Simulation summary

Calculations on a neutral missing copper atom (v_Cu) in CaLu3CuAu3Si4 [P6_3/mmc] with DFT-r2SCAN yield a total magnetic moment change ΔM upon vacancy formation of 0.00 μB.
Calculations on a neutral missing cadmium atom (v_Cd) in cadmium aluminum lead arsenide CdAl3PbAs5 [P1] with r²SCAN+rVV10 yield a total magnetic moment change ΔM upon vacancy formation of 0.97 μB.
Calculations on a neutral missing sulfur atom (v_S) in Ca7Ge2S6 [R-3m] with r²SCAN+rVV10 yield a total magnetic moment change ΔM upon vacancy formation of 0.00 μB.
With DFT-r2SCAN, we obtain for a neutral O vacancy in CsAlGeO4 [P21] a total magnetic moment change ΔM upon vacancy formation of 0.00 μB.
With DFT-r2SCAN, we obtain for a neutral O vacancy in MnTi3O6 [R3] a total magnetic moment change ΔM upon vacancy formation of 0.00 μB.
Calculations on a neutral missing oxygen atom (v_O) in silver tantalum oxide Ag2Ta4O11 [R-3c] with DFT-HSE06 yield a total magnetic moment change ΔM upon vacancy formation of 0.00 μB.
With DFT-r2SCAN, we obtain for a neutral O vacancy in AcVO4 [I41/amd] a total magnetic moment change ΔM upon vacancy formation of 0.00 μB.
Calculations on a neutral missing zirconium atom (v_Zr) in zirconium silver mercury antimonide Zr15Ag2Hg2Sb [P4_2/m] with r²SCAN+rVV10 yield a total magnetic moment change ΔM upon vacancy formation of 0.00 μB.
With r²SCAN+rVV10, we obtain for a neutral O vacancy in CaFe4(AsO4)2(SO4)4 [Fddd] a total magnetic moment change ΔM upon vacancy formation of 0.00 μB.
With r²SCAN+rVV10, we obtain for a neutral missing sulfur atom (v_S) in Bi2S3 (bismuth trisulfide) [R-3m] a total magnetic moment change ΔM upon vacancy formation of 0.00 μB.
Calculations on a neutral Ga vacancy in Mo3Ga2B4 [Immm] with DFT-r2SCAN yield a total magnetic moment change ΔM upon vacancy formation of 0.00 μB.
With r²SCAN+rVV10, we obtain for a neutral missing tellurium atom (v_Te) in Sr4InAs3Te [Pbam] a total magnetic moment change ΔM upon vacancy formation of 0.00 μB.
Calculations on a neutral missing nickel atom (v_Ni) in W5Ni6Pd7 intermetallic [Pmmm] with DFT-r2SCAN yield a total magnetic moment change ΔM upon vacancy formation of 0.00 μB.
With DFT-r2SCAN, we obtain for a neutral missing selenium atom (v_Se) in Ba2Si2Se [C2/c] a total magnetic moment change ΔM upon vacancy formation of 0.00 μB.
With r²SCAN+rVV10, we obtain for a neutral missing oxygen atom (v_O) in barium lead oxide Ba3PbO5 [P4/ncc] a total magnetic moment change ΔM upon vacancy formation of 0.00 μB.
With r²SCAN+rVV10, we obtain for a neutral missing indium atom (v_In) in CuAu-I ordered InGaAs2 (remark: unsure) a total magnetic moment change ΔM upon vacancy formation of 0.00 μB.